At the HSE06-D3(BJ)//r²SCAN+rVV10 level, the ligand transfer F* + AlH(CH3)2 → H* + AlF(CH3)2, which hands H to a top Zr atom (originally bonded to 5 F and 3 O) on surface-fluorinated monoclinic ZrO₂(1̄11) (F coverage: 18.0 atoms/nm²) (1.33 nm² supercell) (remark: r2SCAN+rVV10 missed its lab check on barriers; a higher saddle may lie on the way; a lower path may exist; the product has a lower form; the saddle may be that of another motion; the starting site has a lower form; the surface is metastable, as it has a lower form) shows a largest cumulative energy rise from any state to a later one on the reaction and desorption pathway of 2.35 eV.